Simulation summary

hydroxylated α-Al2O3(0001), with 15.3 bridging OH per nm², then modified (OH replaced by Br: 0.7 per nm²), recoil ejection of Br from the surface, outermost Br atom with 1 Br-Al bond to the surface, recoil along the outward surface normal, 1.37 nm² cell, 0 K
functional: r2SCAN molecular dynamics
remark: not checked against measurements; it probably comes clear as an ion, and the cost of making it neutral is counted
energy threshold for recoil-induced ejection (E_thr): 5.47 eV
threshold recoil energy divided by the unrelaxed removal energy: 1.13

α-cristobalite SiO2(101) with a single-silanol density of 4.9 nm⁻², plus 3.7 HCl/nm², recoil ejection of H from the surface, kick along the outward normal to the H atom and not to its ligands, which has 1 H-Cl bond to the surface or its ligands and lies 0.40 Å below the highest atom, 1.63 nm² cell at 0 K
functional: r2SCAN molecular dynamics
remark: not checked against measurements
energy threshold for recoil-induced ejection (E_thr): 5.96 eV
threshold recoil energy divided by the unrelaxed removal energy: 1.35

pristine Mo(110) after an uptake of 4.8 Cl atoms nm⁻², recoil ejection of Cl from the surface, Cl recoil perpendicular to and away from the surface, site 0.01 Å below the outermost atom, 3 Cl–Mo surface bonds, cell area 0.84 nm², 0 K
functional: r2SCAN molecular dynamics
remark: this method missed its lab check on differences between elements' cohesive energies; the fragment may still share charge with the slab where its flight was stopped
energy threshold for recoil-induced ejection (E_thr): 4.60 eV
threshold recoil energy divided by the unrelaxed removal energy: 1.03

rearranged form of amorphous Si3N4 with NH2 and NH, then modified (added HCl: 3.4 per nm²), recoil ejection of Cl from the surface, kick along the outward normal to the Cl atom, which has no covalent bonds to the surface and lies 1.36 Å below the highest atom, 1.16 nm² cell at 0 K
functional: r2SCAN molecular dynamics
remark: not checked against measurements; it's an ion on the surface but leaves neutral, so this includes moving an electron; a learned potential made the glass
energy threshold for recoil-induced ejection (E_thr): 5.44 eV
threshold recoil energy divided by the unrelaxed removal energy: 1.03

GaN(0001), with three Cl for every four top Ga atoms, recoil ejection of Ga from the surface, kick along the outward normal to the Ga atom, which has 3 Ga-N and 2 Ga-Cl bonds to the surface and lies 2.12 Å below the highest atom, 1.05 nm² cell at 0 K
functional: r2SCAN molecular dynamics
remark: not checked against measurements; may be off, as the trajectory didn't conserve energy well; it passes close to another atom
ejection threshold energy, Ga leaving as GaCl3: 6.95 eV

bare Cu(100), recoil ejection of Cu from the surface, kick 25° from the outward normal at a random open azimuth to the Cu atom, which has 8 Cu-Cu bonds to the surface and is outermost, 1.01 nm² cell at 0 K
functional: r2SCAN molecular dynamics
remark: this method missed its lab check on differences between elements' cohesive energies; may be off, as the trajectory didn't conserve energy well; a weaker kick sends it skimming sideways, and might free it in the end
energy threshold for recoil-induced ejection (E_thr): 6.62 eV
threshold recoil energy divided by the unrelaxed removal energy: 1.46

Si0.5Ge0.5(100):OH,H with OH at the Si and H at the Ge of each dimer, alternating sides of the row, recoil ejection of H from the surface, 1.22 nm² slab at 0 K, H launched along the outward normal from 0.64 Å below the top atom, 1 bond to substrate Ge
functional: r2SCAN molecular dynamics
remark: not checked against measurements
energy threshold for recoil-induced ejection (E_thr): 3.23 eV
threshold recoil energy divided by the unrelaxed removal energy: 1.02

bare wurtzite ZnO(10-10), recoil ejection of Zn from the surface, kick 25° from the outward normal at a random open azimuth to the Zn atom, which has 3 Zn-O bonds to the surface and lies 0.34 Å below the highest atom, 1.34 nm² cell at 0 K
functional: r2SCAN molecular dynamics
remark: not checked against measurements
energy threshold for recoil-induced ejection (E_thr): 9.42 eV
threshold recoil energy divided by the unrelaxed removal energy: 1.46